Calculated properties

Calculations on Y6BiAs2S3 (C2/m) with r2SCAN yield a mean Bader basin volume (Y) of 15.9 Å³, a mean Bader basin volume (Bi) of 39.1 Å³, a mean Bader basin volume (As) of 33.3 Å³ and a mean Bader basin volume (S) of 29.1 Å³.